Simulation summary

Crystal, Space group, System, Method, Remark, Result
alpha-quartz SiO2, -, "H interstitial neighboring a C-on-O substitution, charge +1, C1 symmetry, atom: the defect's C, with 1 H and 2 Si as neighbours", r2SCAN, -, single-atom spring constant k_max along the stiffest direction with all other atoms clamped 42.7 eV/Å²; on-site force constant along the intermediate principal axis (all other atoms fixed) 32.6 eV/Å²; minimum principal value of the onsite force-constant tensor Φii (all other atoms clamped) 11.1 eV/Å²
c-Si, -, "C interstitial neighboring B at a substitutional site, charge +1, C3v symmetry, atom: the defect's B, with 1 C and 1 Si as neighbours", r2SCAN, the structure may be metastable in r2SCAN, single-atom spring constant k_max along the stiffest direction with all other atoms clamped 51.8 eV/Å²; on-site force constant along the intermediate principal axis (all other atoms fixed) 4.19 eV/Å²; minimum principal value of the onsite force-constant tensor Φii (all other atoms clamped) 3.95 eV/Å²
4H-SiC, P63mc, "N on C's site next to a vacancy of Si, 4H polytype, charge -3, Cs symmetry, atom: the defect's N, with 3 Si as neighbours", r2SCAN, -, single-atom spring constant k_max along the stiffest direction with all other atoms clamped 30.8 eV/Å²; on-site force constant along the intermediate principal axis (all other atoms fixed) 30.2 eV/Å²; minimum principal value of the onsite force-constant tensor Φii (all other atoms clamped) 10.5 eV/Å²
wurtzite GaN, P63mc, "In on Ga's site next to interstitial H, charge -1, Cs symmetry, atom: the defect's H, with 2 Ga and 1 In as neighbours", r2SCAN, -, "single-atom spring constant k_max along the stiffest direction with all other atoms clamped 8.23 eV/Å²; on-site force constant along the intermediate principal axis (all other atoms fixed) 6.72 eV/Å²; minimum principal value of the onsite force-constant tensor Φii (all other atoms clamped) 5.10 eV/Å²; ΔZPE (H − D, harmonic approximation) 72 meV"
orthorhombic Si2N2O, Cmc21, "H interstitial neighboring antisite O on the N sublattice, charge 0, C1 symmetry, atom: the defect's O, with 2 Si as neighbours", r2SCAN, -, single-atom spring constant k_max along the stiffest direction with all other atoms clamped 48.6 eV/Å²; on-site force constant along the intermediate principal axis (all other atoms fixed) 17.8 eV/Å²; minimum principal value of the onsite force-constant tensor Φii (all other atoms clamped) 6.21 eV/Å²
beta-Ga2O3, -, "Cl-on-O substitution neighboring a Be-on-Ga substitution, charge 0, at a 4-fold site of Ga and a 3-fold site of O, Cs symmetry, atom: the defect's Be, with 3 O and 1 Cl as neighbours", r2SCAN, -, single-atom spring constant k_max along the stiffest direction with all other atoms clamped 19.2 eV/Å²; on-site force constant along the intermediate principal axis (all other atoms fixed) 15.9 eV/Å²; minimum principal value of the onsite force-constant tensor Φii (all other atoms clamped) 6.94 eV/Å²
theta-Al2O3, -, "Si-on-Al substitution neighboring a Hf-on-Al substitution, charge 0, Cs symmetry, atom: the defect's Si, with 4 O as neighbours", r2SCAN, -, single-atom spring constant k_max along the stiffest direction with all other atoms clamped 28.5 eV/Å²; on-site force constant along the intermediate principal axis (all other atoms fixed) 25.5 eV/Å²; minimum principal value of the onsite force-constant tensor Φii (all other atoms clamped) 25.0 eV/Å²
HfZrO4, Pc, "C on O's site next to C on O's site, polar orthorhombic phase, Hf and Zr in alternate (001) planes, charge -2, at a 4-fold site of O and a 3-fold site of O, C1 symmetry, atom: the other of the defect's two C, with 1 C, 3 Zr, 1 Hf and 1 O as neighbours", r2SCAN, -, single-atom spring constant k_max along the stiffest direction with all other atoms clamped 29.3 eV/Å²; on-site force constant along the intermediate principal axis (all other atoms fixed) 20.4 eV/Å²; minimum principal value of the onsite force-constant tensor Φii (all other atoms clamped) 8.65 eV/Å²